DFT results

Formula; Space group; Theory; Formation energy from the elements [eV atom⁻¹]
LaLuS2; P4/mmm, No. 123; SOGGA11; -2.05
ordered BaS0.5Te0.5; R3m, No. 160; DFT-PBEsol; -1.64